Computed values

We ran RPBE on CuAu-I-type MnPt ((001) plane strained biaxially by +3%) and found that its total magnetic moment per atom is 0.0 μ_B/atom.

We ran revTPSS on LiAgB2 (P-6m2) (at 6 GPa) and found that its N(E) within ~0.2 eV of E$_F$ is 0.145 states/eV per atom.

We ran PET-OMat-S (machine-learned potential) on CoPdNi$_6$ (P4/mmm, #123) and found that its VRH shear modulus G is 86.99 GPa, its Hill-averaged Young's modulus is 227.1 GPa, its single-crystal elastic constant C11 is 264.8 GPa, its single-crystal elastic constant C12 is 159.2 GPa, its single-crystal elastic constant C13 is 158.9 GPa and its single-crystal elastic constant C33 is 268.0 GPa.

We ran LDA+SOC on LiRhIn2 (Fm-3m) and found that its N(E) within ~0.2 eV of E$_F$ is 0.357 states/eV per atom and its mean magnitude of the group velocity on the Fermi surface is 9.126 10⁵ m/s.